First-principles data

Q: What does r2SCAN+rVV10 give for As1 In3 Te3 (space group No. 8)?
A: The volume is 33.6 Å³/atom.

Q: What does PBEsol give for Zr6Pd7Al16 (space group Fm-3m)?
A: The density is 6.12 g/cm³, the energy above competing phases is -27 meV/atom and the states at Fermi level is 0.30 per eV per atom.

Q: What does an optimally tuned hybrid (PBE-based) give for AgZn2BO4 (space group I-42m)?
A: The tuned share of exact exchange at short range is 25.9 % and the spread of the Wannier function that it's tuned on is 0.96 Å².

Q: What does r2SCAN give for ThCr2Si2-type SrRh₂As₂?
A: The elongation of the equilibrium shape is 1, the flatness of the equilibrium shape is 1.41, the share of the equilibrium shape on its main form of face is 51 %, the mean surface energy of the equilibrium shape is 0.74 J/m², the formation energy of a 5 nm particle is -0.776 eV per atom and the sphericity of the equilibrium shape is 0.92.

Task: estimate the r2SCAN result for the (100) surface of Sr8LuHf7N16 (space group C2/m).
Answer: surface energy 0.81 J/m2

Task: estimate the the study of doping limits (r2SCAN, against HSE06's band edges) result for LaCuS2 (space group P21/c).
Answer: p-type doping limit above the valence-band top 0.15 eV and n-type doping limit below the conduction-band bottom 1.096 eV

Task: estimate the r2SCAN result for CuCd2GaS4 (space group I-42m).
Answer: energy of formation -0.73 eV/atom

Q: What does r2SCAN give for Ca3 Mg2 Ni13 (space group No. 166)?
A: The surface energy of the lowest termination of the easiest face is 0.80 J/m² and the work function of the lowest termination of the easiest face is 2.76 eV.

Q: What does r2SCAN give for the (101̄1) 6H-BaFeO₃ surface?
A: The adsorption energy of whole H2 in r2SCAN is -0.08 eV.

Q: What does r2SCAN+rVV10 give for the (100) Be2 Mg1 Te3 surface (space group No. 36)?
A: The semilocal ionisation energy is 5.68 eV and the semilocal electron affinity is 2.90 eV.

Task: estimate the r2SCAN result for Fe1 Mn3 (space group No. 47).
Answer: energy of formation 0.04 eV/atom

Task: estimate the r2SCAN result for Ga1 Ir3 Tb2 (space group No. 166).
Answer: density 14.97 g/cm³, energy above competing phases 4 meV/atom and states at Fermi level 0.48 per eV per atom

Q: What does r2SCAN+rVV10 give for Ag1 Ga1 Se4 Zn2 (space group No. 121)?
A: The density is 5.53 g/cm³, the energy above competing phases is 9 meV/atom and the cohesive energy is 3.21 eV/atom.

Q: What does r2SCAN give for Pt8 Re2 Rh1 (space group No. 12)?
A: The volume is 15.0 Å³/atom.

Q: What does a search for surface states (r2SCAN) give for MgSiAsP (space group I212121) (remark: may differ on a face or cut of like energy)?
A: The computed reach of empty surface states into the gap is 0.34 eV, the computed reach of filled surface states into the gap is 0.07 eV and the computed part of the gap that surface states fill is 0.41 eV.

Task: estimate the r2SCAN result for Co17 Fe1 Nd2 Si8 (space group No. 69).
Answer: bulk modulus 192 GPa

Task: estimate the r2SCAN result for Ni2Bi3 (space group R-3c).
Answer: bulk modulus 83 GPa

Task: estimate the r2SCAN result for the (11-2) surface of HgAu2GeSeS3 (space group Cm).
Answer: surface energy 0.21 J/m2

Task: estimate the r2SCAN result for cubic lead hafnium oxide.
Answer: electronic permittivity by r2SCAN 6.01

Task: estimate the r2SCAN result for the (011̄5) Mo2 Nb1 Ti2 surface (space group No. 166).
Answer: surface energy 2.40 J/m2

Q: What does r2SCAN (on a learned potential's structures, which DFT didn't relax again where its forces were small, with any size correction from that potential's own relaxations) give for indium pyrosilicate (space group No. 12)?
A: The migration barrier for interstitial H in all three directions is 0.922 eV.

Q: What does r2SCAN give for a single platinum impurity atom in N6 Sc1 Ti4 (space group No. 63)?
A: The heat of solution of Pt is 2.39 eV, the heat of solution of Pt at saturation is 2.44 eV and the change of volume by one atom of Pt is 2.6 Å³.

Task: estimate the r2SCAN result for the (001) N5 Ti4 Y1 surface (space group No. 71).
Answer: work function 1.95 eV

Task: estimate the r2SCAN+rVV10 result for KGeP (space group P63mc).
Answer: net moment 0.00 μB/atom

Task: estimate the HSE06 result for Mg1 Mn4 O8 (space group No. 2).
Answer: volume 11.1 Å³/atom

Task: estimate the r2SCAN result for Ba3 Ir1 O6 (space group No. 12).
Answer: density 6.91 g/cm³, energy above competing phases -8 meV/atom and cohesive energy 5.25 eV/atom

Q: What does PBEsol give for the (213̄0) B1 Nb5 Si3 surface (space group No. 193)?
A: The work function is 4.56 eV.

Q: What does r2SCAN give for the (100) Ni5 Si2 surface (space group No. 123) (spin-paired calculation)?
A: The work function is 4.60 eV.

Q: What does HSEsol give for Ag16 Be7 Cd1 Si8 Te32 (space group No. 82)?
A: The net moment is 0.00 μB/atom.

Task: estimate the r2SCAN result for As2 Ca1 Cu1 O7 (space group No. 14).
Answer: shear modulus 34 GPa and Young's modulus 85 GPa

Task: estimate the r2SCAN result for Y2Mo4O15 (space group P21/c).
Answer: shear modulus 28 GPa and Young's modulus 71 GPa

Q: What does r2SCAN give for the (100) surface of Na2Ti6O13 (space group C2/m)?
A: The surface energy is 0.72 J/m2.